* Cu3Ge4O12Sr (Im-3), +2% equibiaxial strain in (001), other strain components zero: PBEsol+DMFT computed energy band gap 2.75 eV